Computed values

At the DFT (LDA) level, I_Te (site 3 of 4) in WV3S4Te4 [#156] (I doping level: 25%) shows an electronic density of states near the Fermi level (within about 0.4 eV) of 0.464 states/eV per atom, a spin polarization near the Fermi level of -21.47 %, a net magnetic moment of the simulation cell (spin only) of 1.521 Bohr magnetons and a maximum site-projected spin moment of 0.839 Bohr magnetons.

According to WC, the Ti3CN2 (001) surface [#71] (slab thickness = 13.5 Å) has an electronic density of states near the Fermi level (within about 0.2 eV) of 0.383 states/eV per atom.

According to DFT-PBE, the (10-10) surface of SiC [P63/mmc] (9.9 Å film) has a work function Φ of 6.0 eV. When SiC (phase not stated) is measured, the work function is 3.5 eV (apparent (Richardson) work function, thermionic emission).

At the DFT-PBEsol level, the Pb3SSeTe (100) surface [#107] (slab thickness = 8.7 Å) shows an ionization potential of 4.6 eV.

At the DFT-r2SCAN level, the (10-10) surface of C14 TaCo2 [P63/mmc] (4.1 Å film) (remark: doubtful: the average over energy may be far from the value at the Fermi level itself, and can even change the other way) shows an electronic density of states near the Fermi level (within about 0.2 eV) of 1.312 states/eV per atom.

At the rev-vdW-DF2 level, neutral Sn_Ti in TiSnSe2Te2 [#6] (relative to the pure elements, supercell of 24 atoms) shows an energy of formation of 2.2 eV.

At the DFT (LDA) level, a neutral Si vacancy (site 2 of 5) in Ti8Si7Ge [P2/m] (32-atom cell) shows an electronic density of states near the Fermi level (within about 0.4 eV) of 0.682 states/eV per atom.

According to DFT-PBEsol, Ir substituting for Pt in PtNi3Al4 [C2/m] (1 in 4) has a substitution energy E_sub of 0.2 eV.